Sc2SeSF2 (space group P4mm, tetragonal), 1 + 1 superlattice / HSE06 / volume per atom 14.4 Å³ per atom
ScTaN2 (space group R3m, rhombohedral) / vdW-DF3-opt1 (remark: doubtful: it includes the strain energy of another functional's geometry) / ΔEf -1.87 eV/atom
SrRhNiBiSb (space group P4/nmm, tetragonal), 1 + 1 superlattice / SevenNet-l3i5 (machine-learned potential) / G_VRH 19.73 GPa / modulus of elasticity (Hill average) 54.24 GPa / elastic stiffness coefficient c11 108.2 GPa / elastic stiffness coefficient c12 54.14 GPa / elastic stiffness coefficient c13 58.17 GPa / elastic stiffness coefficient c33 91.06 GPa
MgZnPb2Bi4 (space group P4/mmm, tetragonal), 1 + 1 superlattice / MS-B86bl (remark: doubtful: it includes the strain energy of another functional's geometry) / ΔEf 0.05 eV/atom
TiTaCo (space group Fmmm, orthorhombic) / PBEsol / theoretical band gap 0.00 eV
Pb2H2O2ClBr (space group P3m1, trigonal) / r2SCAN / ΔEf -1.23 eV/atom
YSc2Pd3 (space group P4/mmm, tetragonal) / r2SCAN / D(E) averaged from about 0.4 eV below to about 0.4 eV above EF 0.624 states/eV per atom
Al2SeSBrCl (space group Pm, monoclinic), 1 + 1 superlattice / GW (G0W0 from HSE06) / absorption edge at α = 10 μm⁻¹ 6.477 eV / optical reflectance for 589 nm light 10.27 % / refractive index at a wavelength of 589 nm 1.943 / extinction coefficient at 589 nm 0.000 / refractive index at a wavelength of 193 nm 2.618 / extinction coefficient at 193 nm 0.131